Computed values

Compound & Symmetry & Case & observed & Functional & Remark & Result \\
\hline
rock-salt KCl & - & - & band gap = 8.4 eV (direct) & SCAN+rVV10 & - & theoretical energy band gap 5.83 eV \\
CaAuBi & P6₃mc & - & - & HSE06 & - & DOS within ~0.4 eV of E_F 0.106 states/eV per atom \\
Ni₃Li & Pm-3m & - & - & LAK & - & DOS within ~0.4 eV of E_F 0.737 states/eV per atom; spin polarisation in the vicinity of the Fermi level -69.61 %; maximum local spin moment 0.629 Bohr magnetons \\
ordered Zr₂Te₀.₅Se₀.₅ & C2/m & - & - & HSE12s & - & theoretical energy band gap 0.00 eV \\
W4Ni & I4/m & - & - & optPBE-vdW & - & DOS within ~0.4 eV of E_F 0.949 states/eV per atom \\
CsScCdS₃ & Cmcm & - & - & PBEsol & - & theoretical energy band gap 2.01 eV \\
Ni₂CuAuSn₈ & P4/mmm & superlattice, 2/2 stacking & - & PBEsol & doubtful: the k-mesh, or the interpolation on it, may be too coarse & DOS within ~0.4 eV of E_F 0.451 states/eV per atom \\
Cs₂AuCuSe₂ & C2/m & - & - & PBEsol & - & bulk elastic modulus 16 GPa \\
KAgBr2 & Pmmm & 3 + 3 superlattice & - & PBEsol & - & heat of formation -1.07 eV atom⁻¹ \\
TiCo₂Al₂ & R3m & - & - & optPBE-vdW & - & theoretical energy band gap 0.00 eV \\
Na₂ZnFeF₆ & C2/m & superlattice, 1/1 stacking & - & PBEsol & - & ρ_calc 4.056 g/cm³; nearest-neighbor distance averaged over all atoms 2.097 Å; a 10.23 Å; cell parameter along the b axis 3.023 Å; lattice constant c 7.442 Å; lattice parameter β (conventional cell) 90.50 deg \\
Sc₂SbS & R-3m & - & - & PBEsol & - & atomic volume 20.4 Å^3/atom \\
HfZrTiN & Cm & 1 + 1 superlattice & - & r2SCAN & - & average Zr nearest-neighbor distance 2.281 Å; average Ti nearest-neighbor distance 2.119 Å \\
Co₄Fe₂AlGa & P4/mmm & superlattice, 1/1 stacking & - & r2SCAN & - & bulk elastic modulus 201 GPa \\
LiCuAl₂S₄ & I-4 & - & - & HSE06 & - & heat of formation -1.19 eV atom⁻¹ \\
HfZrCSe & P-6m2 & - & - & PBEsol & - & DOS within ~0.4 eV of E_F 0.213 states/eV per atom \\